Calculated properties

Compound	Symmetry	Theory	Mean Cd on-site force constant [N/m]	Mean I on-site force constant [N/m]
6H-CdI2	P3m1	r2SCAN+rVV10	55	53